Simulation summary

the reaction RhO(acac)* → RhO* + acac* on Rh(100), acac: acetylacetonate by rev-vdW-DF2 → rhodium-oxygen distance in the activated complex (bond being broken) 2.83 Å, imaginary frequency of the transition state (magnitude, rigid slab) 57 cm^-1, q$_{Bader}$(ads) at the TS -1.28 e, zero-point vibrational energy correction to the forward reaction barrier -0.04 eV